DFT results

Formula; Case; Theory; Remark; Quadrupole coupling C_Q of ⁷¹Ga [MHz]
a-In–Ga–Zn–O with cation ratio In:Ga:Zn = 4:2:3; "Ga atom (bonded to 4 O; to 5 O without the defect; 2.40 Å from the defect) at an O vacancy (charge +2; the missing O was bonded to 1 In, 2 Ga and 1 Zn; nearest metals In at 2.2 Å, Ga at 2.2 Å, Ga at 2.4 Å, Zn at 3.1 Å and Ga at 3.2 Å)"; LAK on r2SCAN geometries; "such values missed their lab check; a learned potential made the glass; the structure isn't a minimum in HSE06"; 21.1
a-In–Ga–Zn–O with cation ratio In:Ga:Zn = 2:1:1; "Ga atom (bonded to 4 O; 2.77 Å from the defect) at an O vacancy (charge +2; the missing O was bonded to 1 In, 1 Ga and 2 Zn; nearest metals Zn at 1.9 Å, In at 2.4 Å, Zn at 2.8 Å, Ga at 2.8 Å and Ga at 3.6 Å)"; HSE06 on r2SCAN geometries; "such values missed their lab check; a learned potential made the glass; includes a lasting rearrangement of the glass"; 19.1
a-In–Ga–Zn–O with cation ratio In:Ga:Zn = 1:3:2; "Ga atom (bonded to 4 O; 4.00 Å from the defect) at an O vacancy holding one H (charge -1; as H on metal; the missing O was bonded to 2 In and 1 Ga; nearest metals In at 1.4 Å, In at 1.8 Å, Ga at 2.3 Å, Zn at 3.4 Å and Zn at 3.4 Å)"; LAK on r2SCAN geometries; "such values missed their lab check; a learned potential made the glass; metals trap two of the electrons, and in HSE06 such forms are almost never as stable as charge +1"; 15.6
a-In–Ga–Zn–O with cation ratio In:Ga:Zn = 2:3:1; "Ga atom (bonded to 4 O; 3.40 Å from the defect) at interstitial H (charge +1; as a hydroxyl; nearest metals In at 2.7 Å, In at 2.8 Å, In at 2.9 Å, In at 2.9 Å and In at 3.0 Å)"; LAK on r2SCAN geometries; "such values missed their lab check; a learned potential made the glass"; -16.4
low-density amorphous structure of InGaZnO4 at 5.53 grams per cubic centimetre; "Ga atom (bonded to 5 O; 2.92 Å from the defect) at interstitial H (charge -1; as H on metal; nearest metals Zn at 1.7 Å, Ga at 1.8 Å, Zn at 2.2 Å, Ga at 2.9 Å and Ga at 3.1 Å)"; HSE06 on r2SCAN geometries; "such values missed their lab check; a learned potential made the glass; usually not the lowest form at this charge"; 24.2
In-Ga-O in the amorphous phase (In:Ga at. ratio 1:5); "Ga atom (bonded to 4 O; 2.90 Å from the defect) at interstitial H (charge -1; as a hydroxyl; nearest metals Ga at 2.4 Å, Ga at 2.7 Å, In at 2.7 Å, Ga at 2.9 Å and Ga at 3.6 Å)"; LAK on r2SCAN geometries; "such values missed their lab check; a learned potential made the glass; metals trap two of the electrons, and in HSE06 such forms are almost never as stable as charge +1; includes a lasting rearrangement of the glass"; 15.7
amorphous Ga2O3 (a-Ga2O3); "Ga atom (bonded to 4 O; 3.23 Å from the defect) at an O vacancy holding two H (charge 0; as two H on metals; the missing O was bonded to 4 Ga; nearest metals Ga at 1.8 Å, Ga at 2.1 Å, Ga at 2.2 Å, Ga at 2.3 Å and Ga at 3.2 Å)"; HSE06 on r2SCAN geometries; "such values missed their lab check; a learned potential made the glass"; 24.9
amorphous In-Ga oxide (In:Ga = 3:1); "Ga atom (bonded to 4 O; 3.23 Å from the defect) at interstitial H (charge +1; as a hydroxyl; nearest metals In at 2.5 Å, In at 2.7 Å, In at 2.7 Å, In at 2.9 Å and In at 3.0 Å)"; HSE06 on r2SCAN geometries; "such values missed their lab check; a learned potential made the glass; includes a lasting rearrangement of the glass"; 19.7
amorphous In-Ga-Zn oxide (In:Ga:Zn = 2:2:1); "Ga atom (bonded to 4 O; 3.87 Å from the defect) at interstitial H (charge -1; as H on metal; nearest metals In at 1.7 Å, In at 3.1 Å, In at 3.2 Å, Ga at 3.4 Å and Ga at 3.5 Å)"; HSE06 on r2SCAN geometries; "such values missed their lab check; a learned potential made the glass; usually not the lowest form at this charge; includes a lasting rearrangement of the glass"; -13.0
Ga-Zn-O in the amorphous phase (Ga:Zn at. ratio 1:1); "Ga atom (bonded to 4 O; 3.30 Å from the defect) (the higher in coupling of 2 such) at an O vacancy (charge 0; the missing O was bonded to 1 Ga and 3 Zn; nearest metals Zn at 1.5 Å, Ga at 1.7 Å, Zn at 1.8 Å, Zn at 2.5 Å and Ga at 3.3 Å)"; LAK on r2SCAN geometries; "such values missed their lab check; a learned potential made the glass; the sign means little, as η is near 1"; -19.9
Ga-Zn-O in the amorphous phase (Ga:Zn at. ratio 5:1); Ga atom (bonded to 4 O at 1.85 to 1.97 Å) (the higher in coupling of 2 such), no defects, quench #2; HSE06 on r2SCAN geometries; "such values missed their lab check; a learned potential made the glass"; 22.9
In-Ga-O in the amorphous phase (In:Ga at. ratio 1:1); "Ga atom (bonded to 4 O; to 5 O without the defect; 2.36 Å from the defect) at an O vacancy holding one H (charge +1; as H on metal; the missing O was bonded to 2 In and 2 Ga; nearest metals In at 2.2 Å, Ga at 2.4 Å, Ga at 2.4 Å, In at 2.8 Å and Ga at 3.4 Å)"; HSE06 on r2SCAN geometries; "such values missed their lab check; a learned potential made the glass"; -18.5